At the PBEsol on HSE06 geometries level, As on Si's site next to a vacancy of C in 4H-SiC (P63mc) (4H polytype, charge +2, spin 1/2, on the hexagonal site of C and the hexagonal site of Si, about C3v symmetry, nucleus: Si with 4 C at 1.87 to 1.90 Å, 3.15 Å from the atom with the most spin, mean of 3 alike) shows a Voronoi spin population of the atom of 0.013 electrons. At the ωB97M-V//r²SCAN+rVV10 level, the reaction N-H* + Ti(NMe2)4 → N-Ti(NMe2)3* + HNMe2 (first ligand exchange) on β-Si3N4(0001) bearing 6.0 NH2 groups and 6.0 NH groups per nm² (1.50 nm² slab cell) (remark: r2SCAN+rVV10 missed its lab check on barriers) shows an activation energy with respect to the adsorbed reactant of 1.36 eV, an energy of the transition state above the separated reactants of 0.45 eV and a barrier for the back reaction of the adsorbed products of 0.61 eV. According to r²SCAN+rVV10, the reaction SiH4(g) → SiH3* + H* (dissociative adsorption) at facing atoms of two dimer rows (bare Si and bare Si) on 2×1 reconstruction of the clean Si(001) surface (2.36 nm² slab cell) (remark: a state with two lone dangling bonds may have a lower, spin-polarized form) has a new Si-Si bond length in the product of 2.33 Å and a d_H-Si (new bond, final state) of 1.49 Å. At the scalar-relativistic ωB97M-V level, an isolated neutral Br–La atom pair (lowest state found, E(AB) − E(A) − E(B)) (remark: not checked against measurements) shows an interatomic potential at 2.2 Å of -2.670 eV and an interatomic potential at 2.4 Å of -4.174 eV. At the DD-r²SCAN level, tellurium at the oxygen position (Te_O) in monoclinic HfO2 (O site in a shell of 3 Hf, mean radius 2.08 Å, charge states +2 and +1 with net moments of 0 μB and 1 μB respectively) (remark: it has rearranged away from the named sites; one charge is never the lowest (negative U)) shows a double donor level (+1/+2) above Ev of 3.46 eV and a double donor level (+1/+2) below Ec of 3.12 eV. At the CCSD(T)//ωB97X-D3(BJ) level, cleavage of the IrI3–I bond in gas-phase IrI4 (remark: not checked against measurements; a ground state's spin is unsure) shows a BDE(0 K) of 1.80 eV. At the LAK on r²SCAN geometries level, a Ga atom (neighbours O at 1.83, 1.85 and 1.85 Å; H at 1.71 Å; nearest metal In at 2.95 Å; 1.71 Å from the defect) at an O vacancy holding one H (charge +1; as H on metal; the missing O was bonded to 2 In, 1 Ga and 1 Zn; nearest metals Ga at 2.0 Å, In at 2.0 Å, In at 2.5 Å, Zn at 2.8 Å and Zn at 3.5 Å) in low-density a-InGaZnO4 (ρ = 4.75 g/cm³) (remark: such values missed their lab check; a learned potential made the glass) shows a C_Q (e²qQ/h) of ⁷¹Ga of 16.9 MHz and an electric-field-gradient (EFG) asymmetry η of 0.31. At the r²SCAN+rVV10 level, wurtzite AlN alloyed with La at 33.3% of the cation sites ((0001) thin film under -3% biaxial strain, one quasirandom Al32La16N48 supercell, monodomain state) shows a clamped-ion elastic constant C33 of 359 GPa. At the rev-vdW-DF2//r²SCAN+rVV10 level, the reaction C2H5O* → C2H4 + OH* at a full inhibitor layer of ethanol (bound by EtOH + OH* → C2H5O* + H2O; 3.4 per nm²) on amorphous MoO3, OH coverage 4.1 nm⁻² (native MoOx model) (lateral cell area: 1.46 nm²) (remark: r2SCAN+rVV10 missed its lab check on layers' densities and losses; one patch of a glass that a learned potential made) shows a ΔE_rxn to the separated products of 0.95 eV. According to r²SCAN+rVV10, polar orthorhombic (Pca21) HfO2 with Y on 3.12% of the cation sites and Nb on 3.12% of the cation sites (stress-free, one quasi-random Hf30YNbO64 cell, single domain, axis 1 the long one and 3 along the polarization as counted from fluorite) (remark: not checked against measurements) has a d33 of -2.1 pm/V, a d31 of -2.9 pm/V, a d32 of -1.9 pm/V, a d15 of -2.5 pm/V, a d24 of 6.9 pm/V and a d33,f with in-plane substrate clamping, along c of -3.57 pm/V. According to optB88-vdW//rev-vdW-DF2, the reaction Ta((CH3)3CN)(N(CH3)2)3(NH)* → Ta((CH3)3CN)(HN(CH3)2)(N(CH3)2)2N* on N-terminated ε-TaN(10-11) (remark: this method puts whole depositions too far uphill) has a reaction energy with each species adsorbed separately of 0.05 eV. According to r²SCAN+rVV10//rev-vdW-DF2, the dissociation of adsorbed Al(C2H5)F into adsorbed Al(C2H5) and F on the Al/Co-terminated CoAl(110) surface (remark: this method puts whole depositions too far uphill; the slab's lower magnetic state isn't used) has a reaction energy with each species adsorbed separately of 0.42 eV.